DFT results

Q: What does HSE06 give for a neutral Ga vacancy defect (Vac_Ga) (site 4 of 6) in Ga6P3AsSb2 in P3m1 (36 atoms per supercell) (remark: doubtful: the moment doesn't fit the electron count, so bands are partly filled on this k-mesh)?
A: The calculated electronic gap between occupied and empty levels is 0.000 eV, the total spin moment per cell is 1.999 Bohr magnetons and the largest on-site spin moment is 0.186 Bohr magnetons.

Q: What does HSE06 give for a Rh atom occupying a Zn lattice site (Rh_Zn) in stannite-type Cu2ZnSnS4 (1 in every 4 substituted) (remark: doubtful: the result may owe much to the strain of another method's geometry)?
A: The calculated electronic gap between occupied and empty levels is 0.000 eV, the total spin moment per cell is 1 Bohr magnetons and the largest on-site spin moment is 0.613 Bohr magnetons.

Task: estimate the vdW-DF2 result for a Cu atom occupying a Ga lattice site (Cu_Ga) (site 2 of 2) in CaGa4O7 in C2/c (1 in every 8 substituted).
Answer: calculated electronic gap between occupied and empty levels 0.301 eV

Task: estimate the DD-r2SCANH result for a B atom occupying a Si lattice site (B_Si) in Ba2SiO4 in P2_1/m (1 in every 8 substituted).
Answer: calculated electronic gap between occupied and empty levels 4.126 eV, total spin moment per cell 1 Bohr magnetons and largest on-site spin moment 0.646 Bohr magnetons

Task: estimate the HSE06 result for a Sn atom occupying a Sb lattice site (Sn_Sb) (site 4 of 6) in In5Ga2AsSb6 in Cm (16.7% Sn substitution).
Answer: calculated electronic gap between occupied and empty levels 0.000 eV

Task: estimate the PBEsol result for a Sn atom occupying a Ge lattice site (Sn_Ge) (site 1 of 2) in ScGeSbTe4 in Cm (25% Sn substitution).
Answer: calculated electronic gap between occupied and empty levels 0.136 eV

Q: What does r2SCAN+D3(BJ) give for a S atom occupying a Cl lattice site (S_Cl) in Fr2SiCl6 in Fm-3m (1 in every 24 substituted) (remark: doubtful: the cell's symmetry or starting geometry may have kept it from a lower structure)?
A: The calculated electronic gap between occupied and empty levels is 0.000 eV.

Task: estimate the WC result for a Hf atom occupying a Sc lattice site (Hf_Sc) in ScCuZrSe4 in Imma (1 in every 4 substituted).
Answer: calculated electronic gap between occupied and empty levels 0.000 eV

Task: estimate the PBEsol result for an In atom occupying a Cd lattice site (In_Cd) (site 2 of 2) in Cd2HgS3 in P3m1 (12.5% In substitution).
Answer: calculated electronic gap between occupied and empty levels 0.000 eV

Q: What does PBEsol give for a neutral F vacancy in MnHfF6 in Fm-3m (32-atom cell)?
A: The calculated electronic gap between occupied and empty levels is 0.907 eV.

Q: What does HSE06 give for Li substituting for Ge (site 2 of 2) in 4H-Ge in P63/mmc (3.12% Li)?
A: The calculated electronic gap between occupied and empty levels is 0.000 eV.

Task: estimate the r2SCAN+rVV10 result for a C atom occupying a N lattice site (C_N) (site 7 of 7) in Ga4Al3N7 in R3m (14.3% C substitution).
Answer: calculated electronic gap between occupied and empty levels 0.000 eV

Task: estimate the PBEsol result for a neutral As vacancy (site 1 of 2) in Al5As4Sb in Imm2 (30-atom cell) (remark: doubtful: the moment doesn't fit the electron count, so bands are partly filled on this k-mesh).
Answer: calculated electronic gap between occupied and empty levels 0.000 eV

Task: estimate the HSE06 result for a vanadium atom occupying a Si lattice site in 3C-SiC in F-43m (1 in every 27 substituted).
Answer: calculated electronic gap between occupied and empty levels 1.392 eV, total spin moment per cell 1 Bohr magnetons and largest on-site spin moment 1.009 Bohr magnetons

Q: What does HSE06+D3(BJ) give for a neutral Cu interstitial (Cu_i) in ZrCl2I2 in P2/c (30 atoms per supercell)?
A: The calculated electronic gap between occupied and empty levels is 0.067 eV and the largest on-site spin moment is 0.265 Bohr magnetons.

Q: What does LDA give for a Pb atom occupying an Al lattice site (Pb_Al) (site 1 of 2) in ordered In0.125Ga0.625Al0.25As in R3m (1 in every 6 substituted)?
A: The calculated electronic gap between occupied and empty levels is 0.000 eV.

Q: What does HSE06 give for S substituting for Br (site 2 of 2) in Pb4AsSbBr2 in P2/m (1 in 8)?
A: The calculated electronic gap between occupied and empty levels is 0.000 eV.

Q: What does HSE06 give for Mg3MoN3 in Cmcm?
A: The calculated electronic gap between occupied and empty levels is 0.000 eV.

Task: estimate the r2SCAN+D3(BJ)-ATM result for a neutral As vacancy (site 6 of 7) in Ga3Al4As7 in Cm (28-atom cell) (remark: doubtful: the moment doesn't fit the electron count, so bands are partly filled on this k-mesh).
Answer: calculated electronic gap between occupied and empty levels 0.000 eV

Task: estimate the rVV10 result for an As atom occupying a Se lattice site (As_Se) (site 5 of 5) in ordered In0.375Ga0.625Se0.625S0.375 in P3m1 (1 in every 15 substituted).
Answer: calculated electronic gap between occupied and empty levels 0.000 eV

Q: What does HSE06 give for a neutral Si vacancy defect (Vac_Si) (site 3 of 3) in ordered Sn0.4Si0.6 in I-4m2 (30 atoms per supercell)?
A: The calculated electronic gap between occupied and empty levels is 0.000 eV.

Q: What does PBEsol give for a P atom occupying a N lattice site (P_N) (6-fold site) in Mg3MnN3 in Cmcm (1 in every 12 substituted) (remark: doubtful: it relaxed to a cell whose proportions differ from the given one's by over 8%)?
A: The calculated electronic gap between occupied and empty levels is 0.089 eV.

Q: What does PBEsol give for a Bi atom occupying a Se lattice site (Bi_Se) in SrLaAsSe in R3m (1 in every 7 substituted)?
A: The calculated electronic gap between occupied and empty levels is 0.000 eV.

Task: estimate the HSE06 result for neutral antisite Se on the S sublattice (Se_S) in ordered HgS0.25Se0.5Te0.25 in I-42m (32 atoms per supercell).
Answer: calculated electronic gap between occupied and empty levels 0.016 eV